When LuAlLa6O2 (space group Pmma) is calculated with r2SCAN+D3(BJ), the density of states N(E) averaged over approximately E$_F$ ± 0.4 eV is 0.815 states/eV per atom.
We ran BEEF-vdW on a PdPt$_8$(110) slab (space group I4/mmm) (17.6 Å thick) (remark: doubtful: it includes the strain energy of another functional's geometry) and found that its surface energy γ is 1.82 J m-2.